Dy2ZrS5 (space group Pnma, #62) by r2SCAN -> ρ_calc 5.90 g/cm3, energy relative to the most stable decomposition products -10 meV atom⁻¹
Cs2SrTa2O7 (space group I4/mmm, #139) by r2SCAN -> ρ_calc 7.05 g/cm3, energy relative to the most stable decomposition products -20 meV atom⁻¹, cohesive energy per atom 6.21 eV per atom
LaPt3S4 (space group Pm-3n) by r2SCAN -> ρ_calc 9.28 g/cm3, energy relative to the most stable decomposition products 49 meV atom⁻¹, cohesive energy per atom 5.18 eV per atom, Fermi-level density of states 0.45 per eV per atom
Y2GaSbO7 (space group Imma, #74) by r2SCAN -> ρ_calc 6.04 g/cm3, energy relative to the most stable decomposition products 2 meV atom⁻¹, cohesive energy per atom 5.87 eV per atom
Ca3PF3 (space group Pm-3m) by r2SCAN+rVV10 -> ρ_calc 2.39 g/cm3, energy relative to the most stable decomposition products 369 meV atom⁻¹, cohesive energy per atom 4.71 eV per atom
Ru4SiP (space group P4mm, #99) by r2SCAN -> ρ_calc 9.37 g/cm3, energy relative to the most stable decomposition products 198 meV atom⁻¹, cohesive energy per atom 5.79 eV per atom, Fermi-level density of states 0.71 per eV per atom
ordered Zr5Sn1.5Si1.5 (space group P-62m, #189) by r2SCAN -> ρ_calc 6.67 g/cm3, energy relative to the most stable decomposition products 67 meV atom⁻¹, cohesive energy per atom 5.74 eV per atom, Fermi-level density of states 0.44 per eV per atom
IrCuAs4 (space group P2/m, #10) by r2SCAN+rVV10 -> ρ_calc 8.63 g/cm3, energy relative to the most stable decomposition products 131 meV atom⁻¹, cohesive energy per atom 4.18 eV per atom, Fermi-level density of states 0.41 per eV per atom
aluminium oxide hydroxide (space group Cmc21, #36) by r2SCAN+rVV10 -> ρ_calc 3.15 g/cm3, energy relative to the most stable decomposition products 14 meV atom⁻¹, cohesive energy per atom 5.48 eV per atom; vs experiment: AlO(OH) (diaspore, Pnma): density 3.44 g/cm³ (printed as specific gravity)
lutetium oxysulphate (space group I-42m, #121) by PBE -> ρ_calc 7.10 g/cm3, energy relative to the most stable decomposition products 69 meV atom⁻¹, cohesive energy per atom 5.91 eV per atom
Ra2Pt2SiP (space group P21, #4) by r2SCAN -> ρ_calc 9.88 g/cm3, energy relative to the most stable decomposition products 3 meV atom⁻¹, cohesive energy per atom 4.76 eV per atom, Fermi-level density of states 0.26 per eV per atom
CaPd7Sb (space group P4/mmm, #123) by r2SCAN -> ρ_calc 9.69 g/cm3, energy relative to the most stable decomposition products 51 meV atom⁻¹, cohesive energy per atom 4.11 eV per atom, Fermi-level density of states 0.40 per eV per atom
K2Pt7 (space group R-3m, #166) by r2SCAN -> ρ_calc 14.09 g/cm3, energy relative to the most stable decomposition products 54 meV atom⁻¹, cohesive energy per atom 4.77 eV per atom, Fermi-level density of states 0.59 per eV per atom
Pt2SnSb (space group Pnma, #62) by r2SCAN -> ρ_calc 12.75 g/cm3, energy relative to the most stable decomposition products 6 meV atom⁻¹, cohesive energy per atom 4.81 eV per atom, Fermi-level density of states 0.42 per eV per atom
Ir3InB4 (space group P63/m, #176) by r2SCAN -> ρ_calc 13.74 g/cm3, energy relative to the most stable decomposition products 216 meV atom⁻¹, cohesive energy per atom 6.07 eV per atom, Fermi-level density of states 0.09 per eV per atom
antiperovskite Sc3InB by r2SCAN+rVV10 -> ρ_calc 4.25 g/cm3, energy relative to the most stable decomposition products 89 meV atom⁻¹, cohesive energy per atom 4.81 eV per atom, Fermi-level density of states 0.83 per eV per atom
TlSe-type InGaSe2 (space group I4/mcm) by r2SCAN+rVV10 -> ρ_calc 5.62 g/cm3, energy relative to the most stable decomposition products 86 meV atom⁻¹, cohesive energy per atom 3.35 eV per atom
RhTeI (space group P3m1, #156) by r2SCAN+rVV10 -> ρ_calc 7.20 g/cm3, energy relative to the most stable decomposition products 16 meV atom⁻¹, cohesive energy per atom 3.63 eV per atom
Heusler ScPt2Al by r2SCAN -> ρ_calc 11.98 g/cm3, energy relative to the most stable decomposition products 80 meV atom⁻¹, cohesive energy per atom 5.93 eV per atom, Fermi-level density of states 0.42 per eV per atom
NbRuP (space group Pnma, #62) by r2SCAN -> ρ_calc 8.84 g/cm3, energy relative to the most stable decomposition products -153 meV atom⁻¹, cohesive energy per atom 6.29 eV per atom, Fermi-level density of states 0.22 per eV per atom
rubidium(I) oxide (space group P-3m1, #164) by r2SCAN+rVV10 -> ρ_calc 3.69 g/cm3, cohesive energy per atom 2.56 eV per atom; vs experiment: Rb2O (Fm-3m): density 4 g/cm³, cohesive energy 743 kJ/mol (atomization energy of the solid, per formula unit)
Y2NiRu (space group Pm-3m, #221) by r2SCAN -> ρ_calc 7.22 g/cm3, energy relative to the most stable decomposition products 0 meV atom⁻¹, cohesive energy per atom 5.15 eV per atom, Fermi-level density of states 0.29 per eV per atom
K2Pd3As (space group P63/mmc) by r2SCAN -> ρ_calc 6.45 g/cm3, energy relative to the most stable decomposition products 140 meV atom⁻¹, cohesive energy per atom 3.01 eV per atom, Fermi-level density of states 0.37 per eV per atom
ThCr2Si2-type BaRu2As2 (space group I4/mmm, #139), NM calculation by r2SCAN -> ρ_calc 7.57 g/cm3, cohesive energy per atom 4.89 eV per atom, Fermi-level density of states 0.34 per eV per atom